Simulation summary

With HSE06+D3(BJ), we obtain for neutral In_{Ga} (site 3 of 3) in trigonal InGaSeTe (#156) (36-atom supercell, elemental reference states) (remark: doubtful: it includes the strain energy of another functional's geometry) a formation energy of -0.23 eV.
With r2SCAN-L, we obtain for neutral v_{Cl} (1-fold site) in orthorhombic OsCl4 (osmium(IV) chloride) (#65) (30-site supercell, μ_Os at the Os-rich limit) (remark: doubtful: it includes the strain energy of another functional's geometry) a formation energy of 1.40 eV.
With DFT-HSE06, we obtain for a neutral vanadium self-interstitial in trigonal NaSrVF6 (#149) (27-atom supercell, elemental reference states) (remark: doubtful: it includes the strain energy of another functional's geometry) a formation energy of 0.75 eV.
With vdW-DF-cx, we obtain for neutral v_{Pt} (site 2 of 4) in trigonal Pt2Se3Te (#156) (36-atom supercell, elemental reference states) (remark: doubtful: it includes the strain energy of another functional's geometry) a formation energy of 1.55 eV.
With WC, we obtain for a neutral H interstitial in LaAu10Ag2 (P-1) (26-atom cell, from the pure elements) (remark: doubtful: it includes the strain energy of another functional's geometry) a formation energy of 0.33 eV.
With DFT (LDA), we obtain for a neutral S vacancy in GaAlSeS (P3m1) (36-atom cell, from the pure elements) (remark: doubtful: it includes the strain energy of another functional's geometry) a formation energy of 4.13 eV.
With r2SCAN+SOC, we obtain for a neutral Pt vacancy (next to 6 Cu and 6 Pt) in Pt7Cu2 (P-31m) (27-atom cell, Pt-rich) (remark: doubtful: it includes the strain energy of another functional's geometry) a formation energy of 1.20 eV.
With BEEF-vdW, we obtain for neutral Ru_{Pu} in C15 PuRu2 (24-site supercell, μ_Ru at the Ru-rich limit) (remark: doubtful: it includes the strain energy of another functional's geometry) a formation energy of 6.68 eV.
Calculations on neutral v_{N} (site 3 of 3) in monoclinic Hf5TiN5 (#12) (33-atom supercell, elemental reference states) with DFT-PBEsol yield a formation energy of 3.82 eV.
Calculations on neutral v_{S} (site 3 of 5) in rhombohedral Cd4Zn3S5Te2 (#160) (42-atom supercell, elemental reference states) with DFT-HSE06 (remark: doubtful: it includes the strain energy of another functional's geometry) yield a formation energy of 2.98 eV.
With DFT-PBEsol, we obtain for a neutral He interstitial in Y2SSe2 (Cmcm) (30-atom cell, from the pure elements) a formation energy of 0.95 eV.
Calculations on neutral v_{Ta} in orthorhombic Ta2NbWRu2 (#65) (24-atom supercell, elemental reference states) with AM05 (remark: doubtful: it includes the strain energy of another functional's geometry) yield a formation energy of 3.09 eV.